Simulation summary

We ran revPBE on the (110) facet of MgLaAuAl intermetallic (F-43m) (7.6 Å thick) (remark: doubtful: it includes the strain energy of another functional's geometry) and found that its surface energy σ is 0.71 J m⁻². We ran DFT-PBEsol on titanium niobium aluminum carbide (TiNb4AlC2) (P-6m2) and found that its length of lattice vector a is 3.072 Å, its cell parameter along the c axis is 14.22 Å, its crystal density is 6.722 g/cm³, its mean nearest-neighbour (NN) spacing is 2.353 Å and its minimum distance between any two atoms is 2.165 Å.